DFT results

amorphous Si₃N₄ with surface densities of 4.3 NH₂ and 4.3 NH per nm², reaction Mo(CO)6 → MoC6O6(NH2)* (in which the surface's Si-N bond parts, with what it took from the surface in brackets) at a full inhibitor layer of butyltrihydroxysilane (bound by Si(nBu)(OH)3 + NH2* → SiC4H11O3* + NH3; 3.4 per nm²), less one molecule per cell,, simulation cell cross-section 1.16 nm²
functional: ωB97M-V//r²SCAN+rVV10
remark: not checked against measurements; its edge-sharing tetrahedra may be unusually reactive; one patch of a glass that a learned potential made; the reference layer relaxed to a lower form; the slab has a lower form
TS energy relative to separated reactants: 1.59 eV
activation energy Ea referenced to the adsorbed state: 2.47 eV
ΔETS, inhibited minus uninhibited surface, each at its best site: 0.42 eV
final-state energy with products adsorbed, relative to reactants at infinite separation: 0.40 eV

amorphous SiO₂ with 4.1 OH per 100 Å² of surface, reaction O-H* + Hf(MeCp)2Me(OMe) → O-Hf(MeCp)2Me* + MeOH (Hf(MeCp)2Me(OMe) = methoxo(methyl)bis(methylcyclopentadienyl)hafnium) at a full inhibitor layer of trimethoxy(propyl)silane (bound by Si(nPr)(OMe)3 + H* → SiC5H13O2* + CH4O; 2.8 per nm²), less one molecule per cell,, simulation cell cross-section 1.45 nm²
functional: r²SCAN+rVV10
remark: not checked against measurements; one patch of a glass that a learned potential made; the slab has a lower form
TS energy relative to separated reactants: -0.04 eV
activation energy Ea referenced to the adsorbed state: 0.84 eV
ΔETS, inhibited minus uninhibited surface, each at its best site: 0.77 eV
reaction energy including product desorption, relative to the separated reactants: -0.03 eV